Calculations on polar orthorhombic (Pca21) ZrO2 with Be on 3.12% of the cation sites and compensating vacancies on 1.56% of the O sites ((001) film, -2% epitaxial strain, one Zr31BeO63 SQS supercell) with r²SCAN+rVV10 yield a crystallographic density of 6.039 g cm⁻³ and an effective polar optical phonon frequency of 302 cm^-1.
With rev-vdW-DF2, we obtain for the reaction cyclo[CH(CH3)CH2CH2CH2CH2]* → cyclo[C(CH3)CH2CH2CH2CH2]* + H* on Ir(111) a d_TS(C-H), breaking bond of 1.57 Å, a magnitude of the TS imaginary frequency with the slab atoms held fixed of 845 cm^-1, a Bader charge on the adsorbate in the transition state (net) of 0.12 e and a ZPVE correction to the forward barrier height of -0.12 eV.